Al2O3 on GaN(0001), N atom (bonded to 3 Ga at 1.84 to 1.87 Å; 2.0 Å from the defect's centre; 4.2 Å into the GaN from the interface at the Ga face (0001) of GaN) at a Ga vacancy (charge +2; spin moment 1 μB; 3.4 Å into the GaN from the interface at the Ga face (0001) of GaN) in a stack
functional: PBEsol ΔSCF on HSE06 geometries
remark: atoms' shifts narrowly missed their lab check; one small model of the interface; the glass has partly ordered; includes a wider rearrangement of the stack; atoms move off their sites
N 1s core-level shift due to final-state screening, measured from the interior average of the GaN with the defect absent: -0.12 eV